First-principles data

With DFT (PBEsol), we obtain for InAl₄P₅ (R3m) a ΔE_f of -0.5 eV atom⁻¹.
Calculations on a freestanding sheet of FeBiSbTe₄ with DFT (PBEsol) yield a ΔE_f of 0.0 eV atom⁻¹.
With DFT (LDA), we obtain for CdZnO₂ (P-4m2) a ΔE_f of -1.4 eV atom⁻¹.
With PBE+D3(BJ), we obtain for WMoN₂Cl₂ (P-6m2) a ΔE_f of 0.1 eV atom⁻¹.
Calculations on GaInN₂ (Cm) with DFT (LDA) yield a ΔE_f of -0.6 eV atom⁻¹.
With PET-OMat-S (machine-learned potential), we obtain for SnReS₃Se (P3m1) (remark: doubtful: it includes the strain energy of another functional's geometry) a ΔE_f of -0.2 eV atom⁻¹.
Calculations on Pb₃Sn₂O₇ (I4/mmm) with SevenNet-l3i5 (machine-learned potential) yield a ΔE_f of -1.3 eV atom⁻¹.
Calculations on BaSrZrSnO6 (F-43m) with MACE-MPA-0 (machine-learned potential) yield a ΔE_f of -2.9 eV atom⁻¹.